According to ωB97X-D3(BJ), gaseous Pt(CO)3(NMe3)⁻ (doublet, in loosely held pieces, anion of: tricarbonyl(trimethylamine)platinum) has a shortest Pt-C distance of 1.905 Å and a Pt-N distance of 4.722 Å.